Within HSE06 ΔSCF on r2SCAN+rVV10 geometries, a surface Ge atom (bonded to H and 3 Ge; 1.6 Å below the adsorbate-free surface's top heavy atom) beside reacted SiHCl3 (split into Cl3HOSi (with OH from the slab, with no bond to the surface) and H (on Ge)) on Ge(100)-(2×1), with one OH and one H on each dimer, and every OH on the same side of the row (coverage 0.78 per nm²) (remark: its lab check passed, but had no case like this; a 3p hole stands in for the 3d one; other products may be lower) is found to have an E_B(Ge 3d5/2) (adsorbate-free surface E_vac = 0, calibrated to one experimental line) of 34.07 eV and a ΔE_B(Ge 3d5/2) relative to the substrate line of 0.12 eV.
Within r2SCAN ΔSCF on r2SCAN+rVV10 geometries, a Ge atom (bonded to 4 Co of the surface) of reacted GeCl4 (split into Ge (on Co) and 4 × Cl (on Co)) on bare Co(0001) (coverage 1.19 per nm²) (remark: its lab check passed, but had no case like this; a 3p hole stands in for the 3d one; other products may be lower) is found to have a Ge 3d5/2 core-level binding energy relative to E_F (calibrated against one experimental peak) of 28.43 eV.